{"formula": "ordered GaP₀.₆Sb₀.₄", "sg": "R3m", "case": "+3% biaxial strain in the (11-20) plane", "xc": "DFT-r2SCAN", "a-axis lattice constant [angstrom]": 4.128, "length of lattice vector c [angstrom]": 51.19, "D_calc [g/cm^3]": 4.622, "mean nearest-neighbour distance [angstrom]": 2.466, "d_min(P–first shell) [angstrom]": 2.396, "longest center-to-vertex distance in the P coordination polyhedron [angstrom]": 2.517}
{"formula": "ordered Sc₀.₅Al₀.₂₅Ga₀.₂₅N", "sg": "C2/m", "xc": "DFT (LDA)", "cell volume per atom [A^3/atom]": 9.8}
{"formula": "CaAg₂GeS₄", "sg": "I222", "xc": "DFT-r2SCAN", "harmonic average of the effective mass of holes over crystal directions [mₑ]": 0.411}
{"formula": "Heusler FeCo₂Ge", "measured": "saturation moment per atom 1.48 μB (Heusler)", "xc": "LAK", "magnetic moment per atom [Bohr magnetons per atom]": 1.50}
{"formula": "Ga2AlB2Sb5", "sg": "R3m", "xc": "r2SCANh", "cell volume per atom [A^3/atom]": 24.4}
{"formula": "SnNb4Ge5", "sg": "R3m", "xc": "AM05", "calculated E_gap [eV]": 0.00}
{"formula": "In₄Al₂P₃Sb₃", "sg": "P3m1", "xc": "HISS", "calculated minimum vertical band gap [eV]": 0.557}
{"formula": "intermetallic MgHfPd₂", "sg": "Fm3̄m", "xc": "rVV10", "cell volume per atom [A^3/atom]": 17.6}